DFT results

O vacancy with added H near the amorphous La2O3/amorphous SiO2 interface, 1.6 Å into the a-SiO2 from interface 1; TASK (remark: one site in one model; a metastable level in HSE06; the same calculation in HSE06 missed its lab check); 0/-1 CTL referenced to the VBM of amorphous La2O3: 2.65 eV
missing O atom with 2 F atoms added, near the boundary of amorphous La2O3 on amorphous HfO2, 0.5 Å into the a-HfO2 from interface 1; HSE06 (remark: one site in one model; includes a wider rearrangement of the stack; involves a charge at which the stack's own anions bond to each other; its depth differs with its charge; this method missed its lab check); +3/+2 CTL referenced to the VBM of amorphous La2O3: 1.07 eV; +2/0 CTL referenced to the VBM of amorphous La2O3: 1.28 eV